CO* → C* + O* on Br-precovered Mo(110) (6.2 Br atoms/nm²), 1.12 nm² cell
functional: harmonic transition-state theory on RPBE//rev-vdW-DF2
remark: the barrier may be too high, as the path starts above the reactants' lowest state; any barrier to entering the layer is left out
log10 of the unblocked reaction probability per gas-surface encounter at 300 °C (no blocking by the layer): -4.5

Cl/Si0.5Ge0.5(100)-(2×1) at a coverage of one Cl on each dimer atom, etch step H(g) → H (on the site's neighbour Si), with none of the surface's bonds parted (the first reaction of H• near the Si-Si back bond of (*Si)2SiCl2; once the site has reacted with 1 Cl2), near the site: one Si that starts bonded to Si at 2.33, Si at 2.35, Si at 2.35 and Ge at 2.41 Å, 1.22 nm² cell
functional: r2SCAN+rVV10
remark: includes the strain of a crowded layer; one random arrangement of the alloy; the saddle may be that of another motion
barrier ZPE correction (referenced to the adsorbed initial state): 0.01 eV
ZPE correction to the transition-state energy relative to the separated reactants: 0.04 eV

amorphous oxide with a metal composition of In:Ga:Zn = 2:1:3, In atom (with a share of the trapped electrons; neighbours O at 2.13, 2.36, 2.37 and 2.41 Å; nearest metal Zn at 3.17 Å; 2.02 Å from the defect) at an O vacancy (charge 0; the missing O was bonded to 2 In and 1 Zn; nearest metals In at 2.0 Å, Zn at 2.3 Å, In at 2.6 Å, Zn at 2.6 Å and In at 3.0 Å)
functional: r2SCAN
remark: a learned potential made the glass; it may ionize in a larger cell
change in atomic-sphere s occupancy Δns (same atom, with the defect minus without): 0.19

AlIr (Pm-3m), Pt diffusion via vacancies, on Ir's site, paired with a vacancy of Ir
functional: RPBE on r2SCAN geometries
remark: not checked against measurements; an upper bound; activation energies built on it missed their lab check
barrier to long-range 3D migration: 4.31 eV
highest transition-state energy among the impurity hops, referenced to the ground-state impurity–vacancy complex: 3.26 eV

amorphous In-Ga oxide (In:Ga = 1:1), O atom (bonded to 2 In and 1 Ga; 3.08 Å from the defect) at an O vacancy holding one H (charge -1; as H on metal; the missing O was bonded to 1 In and 2 Ga; nearest metals Ga at 1.6 Å, Ga at 1.6 Å, In at 2.3 Å, In at 3.4 Å and Ga at 3.6 Å)
functional: r2SCAN
remark: such values missed their lab check; a learned potential made the glass; metals trap two of the electrons, and in HSE06 such forms are almost never as stable as charge +1
¹⁷O NMR quadrupolar coupling parameter C_Q: 5.15 MHz
asymmetry parameter of the nuclear quadrupole interaction: 0.58

α-cristobalite SiO2(101) with 4.9 single Si-OH groups per nm², reaction O-ZnCl* + H → O-Zn* + HCl (ligand's removal by a hydrogen atom; following O-H* + ZnCl2 → O-ZnCl* + HCl; the grafted Zn is bonded to one O and one OH of the surface), 1.63 nm² cell
functional: transition-state theory on RPBE//r2SCAN+rVV10
remark: not checked against measurements
log10(rate/s⁻¹) per free site from the gas at 1 Torr, 100 °C: 1.4
log10(rate/s⁻¹) per free site from the gas at 1 Torr, 200 °C: 2.3
log10(rate/s⁻¹) per free site from the gas at 1 Torr, 300 °C: 2.8
log10(rate/s⁻¹) per free site from the gas at 1 Torr, 400 °C: 3.2

Au_3 on hydroxylated m-HfO2(-111) (2.3 terminal and 2.3 bridging OH groups per nm²), lowest flat-lying form
functional: r2SCAN+rVV10
shortest Au-Au internuclear distance in the cluster: 2.52 Å
shortest distance to a surface O atom: 2.18 Å
net atomic charge summed over the cluster, Bader method: -0.11 e
cluster net spin magnetic moment from Hirshfeld analysis: 0.8 μ_B
adhesion energy of the cluster to the support, without cluster relaxation energy (positive = attractive): 3.15 eV

clean rutile TiO2 (110) surface, ordered monolayer of the alcohol C8H18O (R-OH → RO* + H*, R = octyl, H* on a surface anion), 5.23 molecules per nm², 2 per cell
functional: optB88-vdW on rev-vdW-DF2 geometries
remark: this kind of calculation missed its lab check; sensitive to the slab's thickness; such changes were mostly too negative; protons moved, so the layer isn't quite the equation's product
WF shift vs. uncoated substrate (flat-band vacuum-level step): -2.14 eV

AlN, layered hexagonal, buckling suppressed by constraint, cation-site dopants Zn (16.7%) and Ge (16.7%), stress-free, one quasi-random Al32Zn8Ge8N48 cell
functional: r2SCAN+rVV10
volume/cation: 20.33 Å3
axial ratio c/a: 1.303

bilayer of MoSiGeN4 (N-Ge-N-Mo-N-Si-N from the bottom) on MoSiGeN4 (N-Si-N-Mo-N-Ge-N from the bottom) in AbBcBbA BcCaCcB stacking, sites lettered from the bottom, anions in capitals
functional: LDA
remark: not checked against measurements
VBM relative to the vacuum level above: -5.208 eV
E_CBM − E_vac (top side): -4.037 eV

gaseous TiCl4(thf)⁻, doublet, anion of: tetrachloro(tetrahydrofuran)titanium
functional: ωB97X-D3(BJ)
Hirshfeld atomic charge of Ti: 0.25 e
Hirshfeld q_min(Cl): -0.36 e
highest net charge on an individual chlorine atom from Hirshfeld population analysis: -0.30 e
Hirshfeld partial charge on the C4H8O ligand: 0.06 e
Hirshfeld ρs(Ti): 0.90
lowest Hirshfeld spin population on a single Cl atom: 0.00

amorphous oxide with a metal composition of In:Ga:Zn = 2:3:1, Ga atom (bonded to 4 O; 3.54 Å from the defect) at an O vacancy (charge +2; the missing O was bonded to 2 Ga and 1 Zn; nearest metals Ga at 2.0 Å, Zn at 2.1 Å, Zn at 2.7 Å, Ga at 3.2 Å and Ga at 3.2 Å)
functional: HSE06 on r2SCAN geometries
remark: such values missed their lab check; a learned potential made the glass; includes a lasting rearrangement of the glass
⁷¹Ga C_Q: 19.9 MHz